Simulation summary

| crystal | system | method | remark | charge state stable throughout the bandgap of 4H-SiC [e] |
|---|---|---|---|---|
| a Si dangling bond (backed by three O) with B in place of the Si near the interface of SiO2 on the polar faces of 4H-SiC | 4.6 Å into the amorphous SiO2 from interface 1, the Si face, (0001), of 4H-SiC against SiO2 | HISS | one site in one model; shallow levels aren't counted | 0.00 |